Computed values

According to PET-MAD-S 1.6 (machine-learned potential), Al₃Cu₃SiSe₈ (P-4) has a Hill-averaged shear modulus G_H of 27.59 GPa, a Hill-averaged Young's modulus of 71.07 GPa, an elastic tensor component C11 of 79.11 GPa, an elastic tensor component C12 of 39.07 GPa, an elastic tensor component C13 of 47.18 GPa and an elastic tensor component C33 of 78.28 GPa.
At the PET-OMat-S (machine-learned potential) level, In₅CuCo₄ (P4/mmm) shows a Hill-averaged shear modulus G_H of 38.43 GPa, a Hill-averaged Young's modulus of 103.0 GPa, an elastic tensor component C11 of 134.6 GPa, an elastic tensor component C12 of 93.88 GPa, an elastic tensor component C13 of 94.37 GPa and an elastic tensor component C33 of 131.8 GPa.
At the PET-OMAD-S (machine-learned potential) level, ordered Ga₂.₅Al₀.₅NAs₂ (Cm) shows a Hill-averaged shear modulus G_H of 46.39 GPa, a Hill-averaged Young's modulus of 117.4 GPa, a polycrystalline Poisson's ratio ν (Hill average) of 0.266, a Vickers hardness (empirical model) of 7.004 GPa, a longitudinal wave velocity of the polycrystalline aggregate of 5.220 km/s and a v_t (polycrystal) of 2.950 km/s.
At the PET-MAD-S 1.6 (machine-learned potential) level, HgAt₂ (I-42d) shows a Hill-averaged shear modulus G_H of 3.61 GPa, a Hill-averaged Young's modulus of 9.75 GPa, an elastic tensor component C11 of 13.99 GPa, an elastic tensor component C12 of 9.86 GPa, an elastic tensor component C13 of 9.12 GPa and an elastic tensor component C33 of 13.49 GPa.
At the vdW-DF-cx level, antifluorite Mg₂C shows a Hill-averaged shear modulus G_H of 75.98 GPa, a Hill-averaged Young's modulus of 176.9 GPa, an elastic tensor component C11 of 265.2 GPa, an elastic tensor component C12 of -0.89 GPa and an elastic tensor component C44 of 51.27 GPa.
At the SevenNet-l3i5 (machine-learned potential) level, NiZrMg (P-62m) (remark: doubtful: it relaxed to a cell whose proportions differ from the given one's by over 8%) shows a Hill-averaged shear modulus G_H of 20.98 GPa, a Hill-averaged Young's modulus of 59.16 GPa, an elastic tensor component C11 of 126.2 GPa, an elastic tensor component C12 of 89.27 GPa, an elastic tensor component C13 of 112.1 GPa and an elastic tensor component C33 of 133.0 GPa.
According to DFT-PBEsol, delafossite GaAgO₂ (R-3m) has a Hill-averaged shear modulus G_H of 49.53 GPa, a Hill-averaged Young's modulus of 134.4 GPa, an elastic tensor component C11 of 245.1 GPa, an elastic tensor component C12 of 89.96 GPa and an elastic tensor component C13 of 84.17 GPa.
At the MACE-MPA-0 (machine-learned potential) level, Sr2MgGa2As4 (C2/m) shows a Hill-averaged shear modulus G_H of 19.25 GPa, a Hill-averaged Young's modulus of 50.12 GPa, a polycrystalline Poisson's ratio ν (Hill average) of 0.301, a longitudinal wave velocity of the polycrystalline aggregate of 3.739 km/s, a v_t (polycrystal) of 1.994 km/s and a Debye temperature derived from elastic moduli of 228.8 K.